Simulation summary

1. Ca4N2HCl (space group R-3m): DFT (PBEsol) (remark: without LO-TO splitting) top zone-centre optical mode 806 1/cm